Crystal	Space group	System	Theory	Remark	Result	experiment
Ac3Os	Fddd	-	DFT-r2SCAN	-	largest atomic moment 0.02 μB; magnetisation 0.02 T; size of the spin polarisation at Fermi level 4 %	-
CaSn4Te5	I4/m	-	r2SCAN+rVV10	-	volume 32.0 Å³/atom	-
Al5CN4	R3m	-	DFT-r2SCAN	-	shear modulus 99 GPa; Young's modulus 255 GPa	-
Zn2Si15P2S	P-4m2	-	DFT-HSE06	-	volume 19.9 Å³/atom	-
BaPt3Zn2	P6/mmm	(20-21) face	DFT-r2SCAN	-	surface energy 1.16 J/m2	-
Y2AlTe2Cl5	C2/m	-	DFT-r2SCAN	-	magnetic moment 0.00 μB/atom	-
NaCaIn4N4	P2/m	-	r2SCAN+rVV10	the magnetic order is undecided	magnetic moment 0.00 μB/atom	-
Tl2GeS4	P-1	-	r2SCAN+rVV10	-	density 5.46 g/cm³; energy above competing phases 22 meV/atom; cohesive energy 3.41 eV/atom	-
Nb4N5	I4/m	-	DFT-r2SCAN	-	calculated band gap 0.00 eV	-
Y4SiSe3	Pm-3m	-	DFT-r2SCAN	-	magnetic moment 0.00 μB/atom	-
Tb12CuAl3	Im-3m	-	DFT-r2SCAN	4f moments left out; the magnetic order is undecided	magnetic moment 0.14 μB/atom	-
wurtzite ZnO	P63mc	-	DFT-r2SCAN	-	electronic permittivity by r2SCAN 4.37	electronic permittivity = 3.72 (2H)